Task: estimate the PBEsol ΔSCF on r2SCAN+rVV10 geometries result for an O atom (bonded to C and Al, and to Hf of the surface) of intact adsorbed AlMe2(OiPr) on clean (001) face of HfO2 in the monoclinic phase (coverage 0.95 per nm²) (remark: not checked against measurements; the surface is metastable, as it has a lower form; at best metastable, as a reacted form is lower; a bond of the surface opens).
Answer: BE(O 1s) − BE(O 1s of O bonded to C and Al in AlMe2(OiPr) gas) 0.71 eV

Task: estimate the PBEsol ΔSCF on r2SCAN geometries result for an O atom (bonded to 3 Al at 1.77 to 2.11 Å; 2.1 Å from the defect's centre; 3.4 Å into the amorphous Al2O3 from the electrode's outer plane) at an O vacancy (2.0 Å into the amorphous Al2O3 from the electrode's outer plane) in a stack of TaN(001)–amorphous Al2O3–TaN(001) junction with O added at an areal density of 4.8 nm⁻² (remark: atoms' shifts narrowly missed their lab check; one small model of the interface; the stack has a lower, rebuilt form; includes a wider rearrangement of the stack; the shift's zero is unsure by a few tenths of an eV).
Answer: O 1s CLS vs. the mean BE 3–5.5 Å from the metal in defect-free a-Al2O3 -0.12 eV, frozen-orbital (initial-state) contribution to the O 1s BE shift relative to the mean line of defect-free amorphous Al2O3 at 3–5.5 Å from the metal 0.27 eV and core-hole screening contribution to the O 1s binding energy shift, referenced to the average over sites 3–5.5 Å from the metal in defect-free a-Al2O3 -0.39 eV

Q: What does r2SCAN ΔSCF on HSE06+D3(BJ) geometries give for an O atom (bonded to 1 H at 0.99 Å and 3 Hf at 2.27 to 2.29 Å; bonded to the added H; 5.0 Å into the amorphous HfO2 from the interface) at interstitial H (charge +1; 5.4 Å into the amorphous HfO2 from the interface) in a stack of a-HfO2-coated MoS2 monolayer (remark: atoms' shifts narrowly missed their lab check; one small model of the interface)?
A: The change in the same atom's O 1s binding energy on introducing the defect is 2.14 eV.

Q: What does r2SCAN ΔSCF give for an O atom (neighbours Ga at 1.86 Å (which has 5 O), Ga at 1.87 Å (5 O), Ga at 1.94 Å (5 O); 2.64 Å from the defect) at an O vacancy (charge 0; the missing O was bonded to 1 In, 1 Ga and 1 Zn; nearest metals In at 2.3 Å, Zn at 2.3 Å, Ga at 2.6 Å, Ga at 2.6 Å and Zn at 3.2 Å) in amorphous indium gallium zinc oxide with an atomic ratio of In:Ga:Zn = 1:4:1 (remark: not checked against measurements; a learned potential made the glass; it may ionize in a larger cell; includes a lasting rearrangement of the glass)?
A: The E_B(O 1s) − ⟨E_B(O 1s, defect-free film)⟩ is -0.74 eV.

Q: What does HSE06 ΔSCF give for an O atom (bonded to 2 Ga at 1.81 to 1.91 Å and 1 Zn at 1.94 Å; 2.7 Å from the defect's centre; 2.3 Å into the amorphous In3GaZn2O8 from the interface) at an O vacancy with added NH (charge +3; spin moment 1 μB; 1.0 Å into the amorphous In3GaZn2O8 from the interface) in a stack of amorphous Al2O3 film on amorphous In3GaZn2O8 (remark: atoms' shifts narrowly missed their lab check; one small model of the interface; the mean of any spin-split line; includes a wider rearrangement of the stack; atoms move off their sites)?
A: The O 1s binding energy shift relative to the average inside the defect-free amorphous In3GaZn2O8 is 0.80 eV.

Task: estimate the HSE06 ΔSCF on r2SCAN+rVV10 geometries result for an O atom (in C3H6O; bonded to C, and to Ti of the surface; accepting an H bond from O) of reacted acetone (turned into C3H7O2 (with OH from the slab, on Ti)) on surface-hydroxylated anatase TiO2(001) (4.7 OH_t/nm²) (coverage 0.78 per nm²) (remark: not checked against measurements; the real surface's full reconstruction is left out; other products may be lower).
Answer: core-level O 1s binding-energy shift (relative to O bonded to C in gaseous acetone) -1.00 eV

Q: What does HSE06 ΔSCF on r2SCAN+rVV10 geometries give for an O atom (in C2H3O2; bonded to C, and to Zn of the surface; one of 2 alike) of reacted acetic acid (split into C2H3O2 (on Zn) and H (on F)) on fluorinated wurtzite ZnO(0001), with 5.6 bridging F per nm² (coverage 0.92 per nm²) (remark: not checked against measurements; the slab has an unscreened polarization field; other products may be lower)?
A: The O 1s binding energy minus that of O bonded to C in gaseous AcOH is -1.03 eV.

Q: What does HSE06 ΔSCF on r2SCAN geometries give for Na on Mg's site next to Ti on Mg's site in MgO (Fm-3m) (charge +1, atom: O with 1 Ti at 1.93 Å, 4 Mg at 2.06 to 2.31 Å and 1 Na at 2.24 Å, 1.9 Å from the defect) (remark: such values missed their lab check)?
A: The O 1s binding energy shift with respect to the pristine bulk is 0.85 eV.